Simulation summary

Pm-3m BaZrO3(100) on Pbam PbZrO3(001) by r²SCAN+rVV10 with HSE06 band edges => hole barrier from the film into the substrate -0.600 eV, electron barrier from the substrate into the film 0.545 eV
Nb2PS (Pmm2) by r2SCAN meta-GGA => modulus of elasticity in shear 122 GPa, modulus of elasticity 302 GPa
tetragonal Zr2Si(101) deposited on fluorite CaF2(110) by r²SCAN+rVV10 (remark: this method failed a lab check: work of separation) => separation work 0.947 J m⁻²
α-Pt2Si(112) deposited on cubic BeS(110) by r²SCAN+rVV10 (remark: this method failed a lab check: work of separation) => separation work 0.811 J m⁻²
orthorhombic CaAg(001) deposited on cubic BAs(111)B, lattice match 2 by r²SCAN+rVV10 => minimum atom–atom distance between film and substrate 2.68 Å
cubic La(100) deposited on rock-salt LiF(100) by r²SCAN+rVV10 => minimum atom–atom distance between film and substrate 3.05 Å, interface dipole potential 1.26 eV
F-43m CdSe(110) on P3121 Te(10-10), fit 2 by r²SCAN+rVV10 with HSE06 band edges => hole barrier from the film into the substrate -1.27 eV, electron barrier from the substrate into the film -0.295 eV
bilayer Mg3Si2O5(OH)4 (group 185) by r²SCAN+rVV10 => spacing between the closest atomic planes of the two layers 2.12 Å
wurtzite-derived beryllium silicon nitride by r2SCAN meta-GGA => total magnetic moment per atom 0.00 μB per atom
Pd(001) on top of ZnGa2O4(001) by r²SCAN+rVV10 with HSE06 band edges => Schottky barrier Φ_n 1.80 eV
R-3m Bi4Se3(0001) on P42/mnm SnO2(101) by r²SCAN+rVV10 (remark: this method failed a lab check: work of separation) => separation work 0.655 J m⁻²
Pm-3m BaSnO3(100) on Pna21 BiInO3(110) by r²SCAN+rVV10 => separation work 1.30 J m⁻², minimum atom–atom distance between film and substrate 2.00 Å, interface dipole potential -0.231 eV
B3 N6 Na1 Th2 (C2/c) by DFT (PBEsol) => mean atomic volume 12.0 Å³/atom
cubic BaZrO3(100) deposited on delafossite CuCrO2(1-102) by r²SCAN+rVV10 => separation work 1.88 J m⁻², minimum atom–atom distance between film and substrate 2.05 Å, interface dipole potential -1.11 eV
C2 N1 Ti5 (R-3m) by r2SCAN meta-GGA => mean atomic volume 12.3 Å³/atom
cubic ZrN(100) deposited on tetragonal BaNb4O6(001) by r²SCAN+rVV10 => separation work 1.46 J m⁻², minimum atom–atom distance between film and substrate 2.28 Å, V_CPD -1.00 eV
cubic CdF2(111) covered by tetragonal NbP(103) by r²SCAN+rVV10 with HSE06 band edges (remark: this method failed a lab check: a barrier's change between two metals on one substrate) => Schottky barrier Φ_n 0.393 eV, Schottky barrier Φ_p 4.83 eV
Ga2 N1 Ti4 (P4/mmm) by r2SCAN meta-GGA => total magnetic moment per atom 0.00 μB per atom
film of tetragonal SnO2(110) on rhombohedral Y6WO12(01-12), lattice match 2 by r²SCAN+rVV10 with HSE06 band edges => hole barrier from the film into the substrate -0.0998 eV, electron barrier from the substrate into the film -1.66 eV
P63/mmc Dy(10-10) on Fm-3m LiF(100) by r²SCAN+rVV10 with HSE06 band edges (remark: this method failed a lab check: a barrier's change between two metals on one substrate; 4f levels left out) => Schottky barrier Φ_n 4.06 eV, Schottky barrier Φ_p 7.79 eV
δ-NbN(100) deposited on rock-salt NaI(100) by r²SCAN+rVV10 (remark: this method failed a lab check: work of separation) => separation work 0.488 J m⁻²
hexagonal AlN(0001)A deposited on cubic HfO2(111) by r²SCAN+rVV10 => minimum atom–atom distance between film and substrate 1.81 Å
ZnCdSe (Zn fraction 0.125)/ZnSeTe (Te fraction 0.8125) heterostructure on Zn0.25Cd0.75Se(001) by HSE06 + spin-orbit coupling => electron barrier from the first layer into the second layer 1.13 eV, hole barrier from the first layer into the second layer -0.696 eV, calculated band gap E_g of the first layer 1.44 eV, calculated band gap E_g of the second layer 1.87 eV
hexagonal GaN(11-20) deposited on cubic Si(100) by r²SCAN+rVV10 => separation work 2.19 J m⁻², minimum atom–atom distance between film and substrate 1.80 Å, interface dipole potential -0.801 eV
GaPSb (Sb fraction 0.625)/AlP heterostructure on GaAs0.977P0.023(001) by HSE06 + spin-orbit coupling => electron barrier from the first layer into the second layer -0.599 eV, hole barrier from the first layer into the second layer 1.59 eV, calculated band gap E_g of the first layer 0.903 eV, calculated band gap E_g of the second layer 1.90 eV
Pna21 ZnSiN2(010) on F-43m BN(100) by r²SCAN+rVV10 with HSE06 band edges => hole barrier from the film into the substrate -0.548 eV, electron barrier from the substrate into the film -1.46 eV
film of trigonal SnS2(0001) on c-BN(110) by r²SCAN+rVV10 with HSE06 band edges => hole barrier from the film into the substrate 0.681 eV, electron barrier from the substrate into the film -2.83 eV
Ir2 Si2 Y1 (P4/nmm) by r2SCAN meta-GGA => mass per unit volume 10.61 g/cm³, E_compound − E_competing phases 28 meV atom⁻¹, cohesive energy (E_coh) 6.69 eV/atom, N(E_F) 0.44 per eV per atom
rock-salt KF(100) deposited on pyrochlore La2Zr2O7(110) by r²SCAN+rVV10 => separation work 0.647 J m⁻², minimum atom–atom distance between film and substrate 2.20 Å, interface dipole potential -1.11 eV
rock-salt KF(100) deposited on orthorhombic RbO(011), lattice match 2 by r²SCAN+rVV10 => separation work 0.188 J m⁻², minimum atom–atom distance between film and substrate 2.86 Å, interface dipole potential -0.0816 eV
lutetium borate (P63/m) by a fit to the RPA's screening (on r²SCAN's bands) => reciprocal screening length 1.50 Å⁻¹
rhombohedral InF3(0001) covered by CsCl-type NdZn(111) by r²SCAN+rVV10 with HSE06 band edges (remark: this method failed a lab check: a barrier's change between two metals on one substrate; 4f levels left out) => Schottky barrier Φ_n 0.0805 eV, Schottky barrier Φ_p 6.36 eV